Computed values

| crystal | symmetry | system | method | remark | result |
|---|---|---|---|---|---|
| amorphous In-Ga-O with In:Ga = 3:1 | - | H atom (neighbours In at 1.83 Å (which has 4 O), In at 1.97 Å (4 O); nearest O at 2.40 and 2.46 Å) at interstitial H (charge -1; as H on metal; nearest metals In at 1.8 Å, In at 2.0 Å, Ga at 2.4 Å, In at 2.9 Å and In at 3.5 Å) | r2SCAN | such values missed their lab check, which had only other elements; a learned potential made the glass; usually not the lowest form at this charge; includes a lasting rearrangement of the glass; the sign means little, as η is near 1 | quadrupole coupling C_Q of ²H 0.040 MHz; field-gradient asymmetry η 0.90 |
| substitutional Ag at a top-layer Ni site of the Ni-terminated δ-Ni<sub>2</sub>Si(100) surface | - | cell edges b₀ < a₀ < c₀ | r²SCAN+rVV10 on rescaled rev-vdW-DF2 geometries | the same calculation in rev-vdW-DF2 missed its lab check on pure metals; the clean slab may be magnetic | substitution energy (Ag taken from solid Ag, Ni returned to ferromagnetic solid Ni) 0.37 eV |
| GB diffusion of Ag in fcc Cu, Σ9 (221)[1-10] symmetric tilt boundary | - | - | RPBE | the same calculation in r2SCAN missed its lab check | segregation energy from its most stable site in bulk Cu (negative if bound) -0.19 eV |
| the aqueous reaction H2O + GeH(OH)(SiH3)2 → GeH(OH)2(SiH3) + SiH4 | - | undissociated molecules at 1 mol/L in pure water, no explicit solvent | LC-ωPBE-D3(BJ)/SMD//B3LYP-D4 | checked against only a few measurements | Gibbs energy of reaction at 25 °C -24.0 kJ/mol |
| NiAl(110) (clean surface) | - | surface Ni atom (bonded to H, 6 Al and 4 Ni, and to Al of the adsorbate; 0.1 Å above the adsorbate-free surface's top heavy atom; one of 2 alike) beside intact adsorbed AlH3(NMe3), θ = 1.08 nm⁻² | r²SCAN ΔSCF on r²SCAN+rVV10 geometries | its lab check passed, but had no case like this | core-level Ni 2p3/2 binding energy (from the Fermi level, calibrated to one measured line) 853.24 eV; core-level Ni 2p3/2 binding-energy shift (relative to the substrate's own line) 0.37 eV; initial-state part of the Ni 2p3/2 shift (relative to the substrate's own line) 0.44 eV; final-state (screening) part of the Ni 2p3/2 shift (relative to the substrate's own line) -0.07 eV |
| gas-phase dissociative ionization e⁻ + PH2(OEt) → PH(OEt)⁺ + H + 2 e⁻ | - | - | CCSD(T)//ωB97X-D3(BJ) | not checked against measurements | thermochemical threshold energy at 0 K 10.98 eV |
| Br loss from adsorbed MoO<sub>2</sub>Br<sub>2</sub> to give MoO<sub>2</sub>Br* and Br* on β-Mo<sub>2</sub>N(001) with Mo/N termination | - | - | r²SCAN+rVV10//rev-vdW-DF2 | this method puts whole depositions too far uphill | reaction energy (each species adsorbed separately) 0.17 eV |
| gas-phase reaction BCl2(OiPr) → BCl(OiPr) + Cl | - | - | a collision-limit estimate on PBE0-D3(BJ) | not checked against measurements | log10 of an upper bound on the high-pressure rate constant in s⁻¹ (200 °C) -37.2; log10 of an upper bound on the high-pressure rate constant in s⁻¹ (300 °C) -27.7; log10 of an upper bound on the high-pressure rate constant in s⁻¹ (400 °C) -21.0 |
| As2Se3 | C2/m | interstitial Cu | HSE06 | a lower state may be missing; less sure for a partly filled d or f shell; this method missed its lab check | transition level above valence band (+1/-1) 0.80 eV; transition level below conduction band (+1/-1) 0.22 eV |
| amorphous Ga-Zn-O with Ga:Zn = 5:1 | - | Ga atom (bonded to 4 O; to 5 O without the defect; 2.20 Å from the defect) at an O vacancy holding one H (charge +1; as H on metal; the missing O was bonded to 3 Ga; nearest metals Ga at 1.7 Å, Ga at 1.8 Å, Ga at 2.2 Å, Ga at 3.5 Å and Ga at 3.5 Å) | HSE06 on r²SCAN geometries | such values missed their lab check; a learned potential made the glass | quadrupole coupling C_Q of ⁷¹Ga 25.5 MHz |
| intermediate of the gas-phase oxidative addition RhCp + H2 → RhH2Cp | - | on the triplet surface, with both reactant-side and product-side bonds | ωB97M-V//ωB97X-D3(BJ) | not checked against measurements | enthalpy at 298 K relative to the separated reactants -67.5 kJ/mol |
| a-InGaZnO<sub>4</sub> model prepared by cooling at 3 K/ps | - | Ga atom (bonded to 4 O; 3.87 Å from the defect) at interstitial H (charge -1; as a hydroxyl; nearest metals Zn at 2.3 Å, Ga at 2.3 Å, In at 2.5 Å, Ga at 2.8 Å and In at 2.8 Å) | LAK on r²SCAN geometries | such values missed their lab check; a learned potential made the glass; it may ionize in a larger cell; metals trap two of the electrons, and in HSE06 such forms are almost never as stable as charge +1; the sign means little, as η is near 1 | quadrupole coupling C_Q of ⁷¹Ga 9.2 MHz |
| CuAl<sub>2</sub> | I4/mcm, no. 140 | randomly distributed Cu vacancies, Cu-site fraction 9%, overall site fraction 2.9/100 | PBEsol | - | density 4.34 g/cm³; volume change from the perfect crystal with as many sites (uncertain by 0.5 points or more) -1.3 % |
| the gas-phase reaction BH2Et → BH2 + Et | - | - | a collision-limit estimate on ωB97M-V//PBE0-D3(BJ) | not checked against measurements | log10 of an upper bound on the high-pressure rate constant in s⁻¹ (200 °C) -29.0; log10 of an upper bound on the high-pressure rate constant in s⁻¹ (300 °C) -20.6; log10 of an upper bound on the high-pressure rate constant in s⁻¹ (400 °C) -14.8 |
| OH-terminated α-cristobalite SiO<sub>2</sub>(101) bearing 4.9 single Si–OH groups per square nanometer | - | N atom (in C16H36MgN4; bonded to 2 C and Mg; one of 2 alike) of reacted bis(N,N'-diisopropylacetamidinato)magnesium (turned into C16H36MgN4 (with H2 from the slab, on O)), θ = 0.61 nm⁻² | r²SCAN+rVV10 | other products may be lower | shortest bond length N-C 1.32 Å; longest bond length N-C 1.47 Å; bond length N-Mg 2.16 Å; height above the adsorbate-free surface's top heavy atom 2.2 Å |
| ionizing electron–As(CF<sub>3</sub>)<sub>2</sub> collision producing As(CF<sub>3</sub>) + CF<sub>3</sub>⁺ + 2e in the gas phase | - | - | PBE0-D3(BJ)//ωB97X-D3(BJ) | not checked against measurements | thermochemical threshold energy at 0 K 11.46 eV |
| Ge-doped tetragonal ZrO<sub>2</sub> (P42/nmc, 12.5% cation substitution) with dopants sequentially filling adjacent cation planes perpendicular to the a axis of the polar phase | - | Zr<sub>28</sub>Ge<sub>4</sub>O<sub>64</sub> supercell, zero stress | r²SCAN+rVV10 | the tetragonal cell is distorted, and is tetragonal only on average | mean Bader charge of Ge 2.50 e; mean Bader charge of Zr 2.70 e; mean Bader charge of O -1.34 e |
| polar orthorhombic (Pca21) HfO2 with Sc on 12.5% of the cation sites and F on 6.25% of the anion sites | - | stress-free, one quasi-random Hf28Sc4O60F4 cell | PBEsol | not checked against measurements | lattice constant a 5.224 Å; lattice constant b 5.017 Å; lattice constant c 5.054 Å |
| the reaction CHNH* → HCN* + H* on Si-terminated hexagonal MoSi2(10-11) | - | - | optB88-vdW//rev-vdW-DF2 | the same calculation in rev-vdW-DF2 missed its lab check | activation barrier from the adsorbed reactant 1.34 eV |
| B<sub>4</sub>C | Cm, no. 8 | Mo in an interstitial position | DD-RSH-CAM | a lower state may be missing; less sure for a partly filled d or f shell; this method missed its lab check | transition level above valence band (+2/+1) 1.30 eV; transition level below conduction band (+2/+1) 2.72 eV; transition level above valence band (+1/0) 1.54 eV; transition level below conduction band (+1/0) 2.48 eV; transition level above valence band (0/-1) 2.77 eV; transition level below conduction band (0/-1) 1.24 eV |
| ε-CoSi | - | P at the Co position | r2SCAN | not checked against measurements | relaxation volume 7.7 Å³; slope of the formation energy with tensile biaxial strain in the (001) plane (minimum over orientations) -232 meV/%; slope of the formation energy with tensile biaxial strain in the (001) plane (maximum over orientations) -84 meV/%; slope of the formation energy with tensile strain under uniaxial stress along [100] (minimum over orientations) -97 meV/%; slope of the formation energy with tensile strain under uniaxial stress along [100] (maximum over orientations) 9 meV/% |
| Si | - | vanadium at a substitutional site | r2SCAN | - | distance from the V atom to its nearest neighbour, Si (charge -1) 2.41 Å; displacement of the V atom from the lattice site (charge -1) 0.11 Å |
| *Ta(C<sub>2</sub>H<sub>4</sub>)(CH<sub>3</sub>)<sub>3</sub>Cl → *Ta(CH<sub>3</sub>)<sub>3</sub>Cl + *C<sub>2</sub>H<sub>4</sub> on the Al-terminated (110) facet of Al<sub>3</sub>Ta | - | - | RPBE//rev-vdW-DF2 | a lower path, on which other bonds change too, may exist | activation barrier from the adsorbed reactant 1.25 eV |
| layer of O adatoms on the Si-terminated (111) surface of NiSi<sub>2</sub> | - | surface cell area 1.15 nm² | RPBE//rev-vdW-DF2 | not checked against measurements | mean formation energy per adsorbate (0.9 per nm², against O2(g)) -2.25 eV |
| W(110) at a terrace loading of 0.9 F/nm² | - | etch step *WO2F + *F → WO2F2(g) (the W is an adatom, and takes F from the terrace), 1.13 nm² surface cell | RPBE//r²SCAN+rVV10 | not checked against measurements | reaction energy (to the separated products) 2.49 eV; reaction energy (to the adsorbed products, before desorption) 0.63 eV; desorption energy of the gaseous product 1.86 eV; reaction energy (to the adsorbed product in its lowest form found) 0.24 eV; desorption energy of the gaseous product (from its lowest adsorbed form found) 2.25 eV |
| gas-phase electron-impact dissociative ionization e + SiCl<sub>2</sub>(SH) → SiCl(SH)⁺ + Cl + 2e | - | - | CCSD(T)//ωB97X-D3(BJ) | not checked against measurements | thermochemical threshold energy at 0 K 11.85 eV |
| bare Ir(111) surface | - | Si atom (bonded to 2 N and 2 C) of intact adsorbed SiMe2(NMe2)2, θ = 0.98 nm⁻² | RPBE ΔSCF on r²SCAN+rVV10 geometries | its lab check passed, but had no case like this; the hole is probably overscreened in this small cell | core-level Si 2p3/2 binding energy (from the Fermi level, calibrated to one measured line) 101.75 eV |
| WSi<sub>2</sub> | I4/mmm, no. 139 | C11b, compression ∥ [110], all other σ<sub>ij</sub> = 0 | r2SCAN | - | volume change (at 0.8% compressive strain) -0.6 %; volume change (at 2% compressive strain) -1.5 %; volume change (at 4% compressive strain) -2.9 %; volume change (at 6% compressive strain) -4.2 %; volume change (at 8% compressive strain) -5.4 %; volume change (at 10% compressive strain) -6.5 % |
| amorphous Ga-Zn oxide (Ga:Zn = 1:2) | - | Zn atom (with a share of the trapped electrons; neighbours O at 1.95 and 2.09 Å; nearest metal Ga at 2.49 Å; 1.45 Å from the defect) at an O vacancy (charge 0; the missing O was bonded to 1 Ga and 2 Zn; nearest metals Zn at 1.4 Å, Ga at 1.5 Å, Zn at 2.2 Å, Ga at 3.2 Å and Ga at 3.5 Å) | LAK on r²SCAN geometries | such values missed their lab check; a learned potential made the glass | quadrupole coupling C_Q of ⁶⁷Zn 38.6 MHz; field-gradient asymmetry η 0.63 |
| gaseous RhCp(NMe3) | - | name: (cyclopentadienyl)(trimethylamine)rhodium | ωB97X-D3(BJ) | - | zero-point energy 5.638 eV |
| Mo5Si3 | I4/mcm | Cl on Si's site, the 4a Si site | LAK + defect scattering theory | not checked against measurements; may not be converged with the cell's size; another form has nearly the same energy | residual resistivity in the dilute limit (averaged over directions) 15.7 μΩ cm per at.% |
| bare Rh(111) surface | - | C atom (in C2H6Al; bonded to 3 H and Al) of reacted AlHMe2 (split into C2H6Al (on Rh) and H (on Rh)), θ = 1.01 nm⁻² | PBEsol ΔSCF on r²SCAN+rVV10 geometries | its lab check passed, but had no case like this; other products may be lower | core-level C 1s binding energy (from the Fermi level, calibrated to one measured line) 283.33 eV |